First-principles data

We ran r²SCAN on D022 Pd₃V (remark: without LO-TO splitting) and found that its highest Γ-point phonon frequency is 214 cm⁻¹.